First-principles data

Compound  Space group  System  Method  Remark  Result
orthorhombic CuZn3Ga (0 1 0) surface  #63  5.7 Å film  HISS  -  work function φ 3.98 eV
Ni5Cu2Au2  Immm  -  BEEF-vdW  -  total magnetic moment per atom 0.19 μ_B/atom
hexagonal VFeSb (10-10) surface  #194  11.3 Å film  DFT-r2SCAN  -  total magnetic moment per atom 1.00 μ_B/atom
rhombohedral Ca4Ga2Al (10-11) surface  #166  13.1 Å film  DFT-HSE06  -  N(E) within ~0.2 eV of EF 0.621 states/eV per atom
Ru4Pd4Sb3As  P-43m  -  optB86b-vdW  -  N(E) within ~0.4 eV of EF 0.600 states/eV per atom; ΔH_mix relative to RuPdSb (F-43m) and RuPdAs (F-43m) 4.519 meV atom⁻¹
Sc3P2  Pnma  As substituting for P (8-fold site), 12.5% As  MS-PBEl  -  N(E) within ~0.4 eV of EF 0.676 states/eV per atom
rhombohedral ZrTiV2N4  #160  -  PET-MAD-S 1.6 (machine-learned potential)  -  compression modulus 259 GPa
Y2Sc3GaN6  C2/m  (100) surface, 6.9 Å film  vdW-DF2  -  IP 3.41 eV
cubic Nb3Rh  #223  -  TM  -  N(E) within ~0.4 eV of EF 0.900 states/eV per atom
cubic MgZn3Se4  #215  Te replacing Se, 1 in 16  DFT-PBEsol  -  ΔE_sub 0.72 eV
monoclinic Sn2MnTe4 (1 0 0) surface  #12  6.8 Å film  DFT-PBEsol  -  total magnetic moment per atom 0.50 μ_B/atom
tetragonal Ta2Co  #140  W replacing Ta, 1 in 16  DFT (LDA)  doubtful: it includes the strain energy of another functional's geometry  ΔE_sub 0.31 eV